At the r²SCAN+D3(BJ)-ATM level, BaSrC4 [P-1] (remark: doubtful) shows a hole eff. mass (directional harmonic avg.) of 4.149 mₑ.
At the DFT (r2SCAN) level, Ca1 Mg1 S3 Sr1 [C2/c] shows a hole eff. mass (directional harmonic avg.) of 0.566 mₑ.